ωB97M-V//ωB97X-D3(BJ) predicts that GaF3 + Si2H6 → Ga(SiH3)F2 + SiH3F (silylation, gas phase) has an Eckart tunneling coefficient of the highest-lying transition state at 100 °C of 1, an Eckart tunneling coefficient of the highest-lying transition state at 200 °C of 1, an Eckart tunneling coefficient of the highest-lying transition state at 300 °C of 1 and an Eckart tunneling coefficient of the highest-lying transition state at 400 °C of 1.
ωB97M-V//ωB97X-D3(BJ) gives the gas-phase oxidative addition IrCl(CO)2 + HCl → IrHCl2(CO)2 an Eckart tunneling coefficient of the highest-lying transition state at 100 °C of 1, an Eckart tunneling coefficient of the highest-lying transition state at 200 °C of 1, an Eckart tunneling coefficient of the highest-lying transition state at 300 °C of 1 and an Eckart tunneling coefficient of the highest-lying transition state at 400 °C of 1.
ωB97M-V//ωB97X-D3(BJ) predicts that the ligand redistribution ZrCl4(g) + SiH(CH3)3(g) → ZrHCl3(g) + SiCl(CH3)3(g) has an Eckart tunneling coefficient of the highest-lying transition state at 100 °C of 1, an Eckart tunneling coefficient of the highest-lying transition state at 200 °C of 1, an Eckart tunneling coefficient of the highest-lying transition state at 300 °C of 1 and an Eckart tunneling coefficient of the highest-lying transition state at 400 °C of 1.